DFT results

- amorphous SiO2 with 4.1×10¹⁴ OH/cm², reaction O-H* + Ru(EtCp)2 → O-Ru(EtCp)* + EtCpH (Ru(EtCp)2 = bis(ethylcyclopentadienyl)ruthenium) at a full inhibitor layer of hexamethyldisilazane (bound by SiMe3(NHSiMe3) + H* → SiC3H9* + SiC3H11N; 2.8 per nm²), less one molecule per cell,, 1.45 nm² cell, gas at 10 Pa: transition-state theory on r2SCAN+rVV10 (remark: not checked against measurements; one patch of a glass that a learned potential made; the slab has a lower form; with estimated vibrations) base-10 logarithm of the Arrhenius A factor for release of the gaseous product from the surface, in s⁻¹, at 250 °C 20.5